Computed values

formula, functional, remark, 0 K dissociation energy [eV]
gas-phase dissociation GeCpCl3⁺ → GeCl3 + Cp⁺, ωB97M-V//ωB97X-D3(BJ), not checked against measurements, 2.33
loss of OH⁺ from gaseous ZnCl(OH)⁺ to leave neutral ZnCl, ωB97M-V//ωB97X-D3(BJ), not checked against measurements, 6.01
gas-phase dissociation Zr(SiH3)(OMe)3⁻ → Zr(SiH3)(OMe)2 + OCH3⁻, ωB97M-V//ωB97X-D3(BJ), not checked against measurements, 3.75
gas-phase dissociation Hf(NMe2)2(OEt)⁺ → Hf(NMe2)2⁺ + OEt, ωB97M-V//ωB97X-D3(BJ), not checked against measurements; a structure keeps a stray imaginary mode, 5.29